First-principles data

CuIn₃ intermetallic (space group Pnma); DFT-r2SCAN; ωp 6.77 eV; vF,rms 10.3 ×10⁵ m/s; ρ0 × λ 11.6 ×10⁻¹⁶ Ω m²; ωp,min 5.42 eV; largest principal plasma frequency 7.49 eV; ρλ product along the best axis 9.70 ×10⁻¹⁶ Ω m²
BaZn₁₃ intermetallic (space group Fm3̄c); DFT-r2SCAN; ωp 3.55 eV; vF,rms 6.82 ×10⁵ m/s; ρ0 × λ 29.3 ×10⁻¹⁶ Ω m²
Ti₄Ta₄W₃ intermetallic (space group C2/m); DFT-r2SCAN; ωp 3.33 eV; vF,rms 2.86 ×10⁵ m/s; ρ0 × λ 13.9 ×10⁻¹⁶ Ω m²; ωp,min 2.49 eV; largest principal plasma frequency 3.93 eV; ρλ product along the best axis 10.3 ×10⁻¹⁶ Ω m²
barium lanthanum telluride Ba₃LaTe₄ (space group Cmmm); r2SCAN+rVV10; ωp 2.74 eV; vF,rms 6.05 ×10⁵ m/s; ρ0 × λ 40.0 ×10⁻¹⁶ Ω m²; ωp,min 2.60 eV; largest principal plasma frequency 2.83 eV; ρλ product along the best axis 37.8 ×10⁻¹⁶ Ω m²
lanthanum yttrium neptunium nitride La₃Y₂NpN₆ (space group C2/m); DFT-r2SCAN; ωp 2.80 eV; vF,rms 5.09 ×10⁵ m/s; ρ0 × λ 32.6 ×10⁻¹⁶ Ω m²; ωp,min 2.59 eV; largest principal plasma frequency 2.98 eV; ρλ product along the best axis 29.1 ×10⁻¹⁶ Ω m²
Zr₃Rh₂Zn intermetallic (space group P4/mmm); DFT-r2SCAN; ωp 4.57 eV; vF,rms 4.53 ×10⁵ m/s; ρ0 × λ 11.2 ×10⁻¹⁶ Ω m²; ωp,min 3.35 eV; largest principal plasma frequency 5.08 eV; ρλ product along the best axis 9.22 ×10⁻¹⁶ Ω m²
tantalum nickel germanide TaNiGe (space group Pnma); DFT-r2SCAN; ωp 2.89 eV; vF,rms 3.22 ×10⁵ m/s; ρ0 × λ 19.6 ×10⁻¹⁶ Ω m²; ωp,min 2.60 eV; largest principal plasma frequency 3.38 eV; ρλ product along the best axis 14.3 ×10⁻¹⁶ Ω m²
yttrium palladium platinum germanide YPdPt₂Ge₂ (space group P3̄m1); DFT-r2SCAN; ωp 4.98 eV; vF,rms 6.80 ×10⁵ m/s; ρ0 × λ 15.6 ×10⁻¹⁶ Ω m²; ωp,min 1.77 eV; largest principal plasma frequency 5.97 eV; ρλ product along the best axis 11.2 ×10⁻¹⁶ Ω m²
LaAuSi3 (space group P2/m); DFT-r2SCAN; ωp 2.66 eV; vF,rms 4.77 ×10⁵ m/s; ρ0 × λ 36.6 ×10⁻¹⁶ Ω m²; ωp,min 1.79 eV; largest principal plasma frequency 3.26 eV; ρλ product along the best axis 24.3 ×10⁻¹⁶ Ω m²
Ti₂AgAu intermetallic (space group P4mm); DFT-r2SCAN; ωp 3.84 eV; vF,rms 4.35 ×10⁵ m/s; ρ0 × λ 14.9 ×10⁻¹⁶ Ω m²; ωp,min 2.87 eV; largest principal plasma frequency 4.24 eV; ρλ product along the best axis 12.1 ×10⁻¹⁶ Ω m²
BaCaMg2Rh (space group P4/mmm); DFT-r2SCAN; ωp 3.50 eV; vF,rms 4.98 ×10⁵ m/s; ρ0 × λ 20.9 ×10⁻¹⁶ Ω m²; ωp,min 3.48 eV; largest principal plasma frequency 3.54 eV; ρλ product along the best axis 19.3 ×10⁻¹⁶ Ω m²
vanadium platinum carbide V₃PtC (space group Pm3̄m); DFT-r2SCAN; ωp 2.88 eV; vF,rms 2.60 ×10⁵ m/s; ρ0 × λ 16.5 ×10⁻¹⁶ Ω m²
Zn₁₂Bi intermetallic (space group I4/mmm); DFT-r2SCAN; ωp 6.81 eV; vF,rms 9.56 ×10⁵ m/s; ρ0 × λ 10.9 ×10⁻¹⁶ Ω m²; ωp,min 6.68 eV; largest principal plasma frequency 7.06 eV; ρλ product along the best axis 10.8 ×10⁻¹⁶ Ω m²
lanthanum yttrium selenide La₂YSe₄ (space group Cmcm); r2SCAN+rVV10; ωp 2.08 eV; vF,rms 3.32 ×10⁵ m/s; ρ0 × λ 43.9 ×10⁻¹⁶ Ω m²; ωp,min 1.03 eV; largest principal plasma frequency 3.01 eV; ρλ product along the best axis 24.4 ×10⁻¹⁶ Ω m²
Y2Ru3Ga (space group R-3m); DFT-r2SCAN; ωp 4.03 eV; vF,rms 4.31 ×10⁵ m/s; ρ0 × λ 13.9 ×10⁻¹⁶ Ω m²; ωp,min 3.92 eV; largest principal plasma frequency 4.24 eV; ρλ product along the best axis 13.9 ×10⁻¹⁶ Ω m²
Ba₂Pt₃CuGa₄ intermetallic (space group P4̄m2); DFT-r2SCAN; ωp 4.19 eV; vF,rms 5.34 ×10⁵ m/s; ρ0 × λ 15.5 ×10⁻¹⁶ Ω m²; ωp,min 2.77 eV; largest principal plasma frequency 4.74 eV; ρλ product along the best axis 12.0 ×10⁻¹⁶ Ω m²
B2 RhGa; DFT-r2SCAN; ωp 5.32 eV; vF,rms 7.08 ×10⁵ m/s; ρ0 × λ 14.3 ×10⁻¹⁶ Ω m²
barium gallium germanide BaGaGe (space group P6₃/mmc); DFT-r2SCAN; ωp 3.20 eV; vF,rms 4.96 ×10⁵ m/s; ρ0 × λ 24.6 ×10⁻¹⁶ Ω m²; ωp,min 2.29 eV; largest principal plasma frequency 3.57 eV; ρλ product along the best axis 20.0 ×10⁻¹⁶ Ω m²
Sc6CoSn2 (space group P-62m); DFT-r2SCAN; ωp 2.84 eV; vF,rms 2.86 ×10⁵ m/s; ρ0 × λ 20.3 ×10⁻¹⁶ Ω m²; ωp,min 1.63 eV; largest principal plasma frequency 4.35 eV; ρλ product along the best axis 9.51 ×10⁻¹⁶ Ω m²
IrCuZn4 (space group Cmcm); DFT-r2SCAN; ωp 4.65 eV; vF,rms 7.09 ×10⁵ m/s; ρ0 × λ 16.9 ×10⁻¹⁶ Ω m²; ωp,min 3.78 eV; largest principal plasma frequency 5.61 eV; ρλ product along the best axis 11.7 ×10⁻¹⁶ Ω m²
In₃GeO₆ (space group Cmc2₁); DFT-r2SCAN; ωp 3.12 eV; vF,rms 7.09 ×10⁵ m/s; ρ0 × λ 36.5 ×10⁻¹⁶ Ω m²; ωp,min 2.79 eV; largest principal plasma frequency 3.59 eV; ρλ product along the best axis 28.9 ×10⁻¹⁶ Ω m²
barium niobium oxide Ba₃Nb₂O₇ (space group I4/mmm); DFT-r2SCAN; ωp 3.31 eV; vF,rms 5.29 ×10⁵ m/s; ρ0 × λ 24.4 ×10⁻¹⁶ Ω m²; ωp,min 0.94 eV; largest principal plasma frequency 3.99 eV; ρλ product along the best axis 16.8 ×10⁻¹⁶ Ω m²
Nb₄NiRu₅ intermetallic (space group C2/m); DFT-r2SCAN; ωp 2.91 eV; vF,rms 3.10 ×10⁵ m/s; ρ0 × λ 20.3 ×10⁻¹⁶ Ω m²; ωp,min 2.37 eV; largest principal plasma frequency 3.53 eV; ρλ product along the best axis 14.4 ×10⁻¹⁶ Ω m²
Zr₃RhPd₂ intermetallic (space group Cmmm); DFT-r2SCAN; ωp 4.98 eV; vF,rms 4.20 ×10⁵ m/s; ρ0 × λ 8.90 ×10⁻¹⁶ Ω m²; ωp,min 3.86 eV; largest principal plasma frequency 5.60 eV; ρλ product along the best axis 7.20 ×10⁻¹⁶ Ω m²